Calculated properties

When H1 Rb3 S1 (P-1) is calculated with r²SCAN+rVV10, the average electron effective mass is 1.10 m_e.

We ran r²SCAN+U on Cs2NaMnF6 (C2/m) and found that its average electron effective mass is 22.00 m_e.

When calcium tin selenide (Ca2SnSe4) (Pbam) is calculated with r²SCAN+rVV10, the average electron effective mass is 0.29 m_e.

When Mg(BH4)2 (F222) is calculated with DFT (r2SCAN), the average electron effective mass is 0.79 m_e.

We ran r²SCAN+rVV10 on rubidium niobium sulfide (Rb2NbS3) (P-1) and found that its average electron effective mass is 2.40 m_e.

We ran r²SCAN+rVV10 on Np1 Po2 Rb1 (R-3m) and found that its average electron effective mass is 0.63 m_e.

When C15H8Cl5NO (P-1) is calculated with r²SCAN+rVV10, the average electron effective mass is 6.00 m_e.

We ran r²SCAN+rVV10 on As1 Br1 Mg1 Sr1 (R-3m) and found that its average electron effective mass is 0.42 m_e.

We ran DFT (r2SCAN) on K2Mg3O4 (C2/c) and found that its average electron effective mass is 0.42 m_e.

We ran r²SCAN+rVV10 on thallium barium bismuth sulfide (TlBa2BiS5) (Cmc2_1) and found that its average electron effective mass is 0.24 m_e.

When Mg14FeCrO16 (Pmmm) is calculated with r²SCAN+U, the average electron effective mass is 32.00 m_e.

We ran r²SCAN+U on lutetium iron oxide (LuFe2O4) (Pm) and found that its average electron effective mass is 4.80 m_e.